Computed values

Calculations on the (100) Ba3Al2Ge2 surface (Immm, orthorhombic) (10.8 Å slab) with r2SCAN yield a γ_surf of 0.81 J/m^2.
With EAM (force field), we obtain for the (010) CoPt3Ni3 surface (Imm2, orthorhombic) (7.2 Å slab) a γ_surf of 2.33 J/m^2.
With PET-OMat-S (machine-learned potential), we obtain for the (11-20) ordered In0.5Ga0.5P surface (P3m1, trigonal) (6.0 Å slab) a γ_surf of 0.57 J/m^2.
Calculations on the (110) Ti4NiZn surface (P4/mmm, tetragonal) (4.2 Å slab) with PBEsol yield a γ_surf of 2.03 J/m^2.
Calculations on the (11-20) surface of Ti4C2PSe (P-6m2) (6.4 Å film) with r2SCAN yield a γ_surf of 2.15 J/m^2.
Calculations on the (100) La6RuTe5 surface (C2/m, monoclinic) (11.0 Å slab) with PBEsol yield a γ_surf of 0.92 J/m^2.
Calculations on the (001) PdAgO2 surface (P2/m, monoclinic) (14.0 Å slab) with r2SCAN yield a γ_surf of 1.04 J/m^2.
With BEEF-vdW, we obtain for the (100) Ti2C surface (Pnma, orthorhombic) (5.0 Å slab) (remark: doubtful: it includes the strain energy of another functional's geometry) a γ_surf of 2.48 J/m^2.
With r²SCAN+SOC, we obtain for the (11-20) InB2P2As surface (P3m1, trigonal) (5.2 Å slab) (remark: doubtful: it includes the strain energy of another functional's geometry) a γ_surf of 0.60 J/m^2.
With r2SCAN, we obtain for the (11-20) LaScO3 surface (P-6m2, hexagonal) (11.9 Å slab) a γ_surf of 1.70 J/m^2.
Calculations on the (100) surface of BaScSi (P4/nmm) (11.9 Å film) with PET-OMat-S (machine-learned potential) yield a γ_surf of 0.68 J/m^2.
With PET-OMAD-S+D3(BJ) (machine-learned potential), we obtain for the (010) Rb5H3Cl2 surface (C2/m, monoclinic) (8.7 Å slab) (remark: doubtful: the cells may differ in a second way, such as a distortion that only some of them made, so their differences needn't come from the stated change) a γ_surf of 0.36 J/m^2.
With r2SCAN, we obtain for the (001) MoNiB2 surface (Pnma, orthorhombic) (4.5 Å slab) a γ_surf of 2.35 J/m^2.
With PET-MAD-S 1.6 (machine-learned potential), we obtain for the (100) SrTaIr surface (P4/nmm, tetragonal) (9.0 Å slab) a γ_surf of 1.52 J/m^2.
Calculations on the (10-10) La3CrAl3Ge2 surface (P-62m, hexagonal) (6.2 Å slab) with HSE06 (remark: doubtful: it includes the strain energy of another functional's geometry) yield a γ_surf of 1.10 J/m^2.
With vdW-DF-cx, we obtain for the (101) surface of VIr3In2 (P4/mmm) (8.4 Å film) (remark: doubtful: it includes the strain energy of another functional's geometry) a γ_surf of 2.42 J/m^2.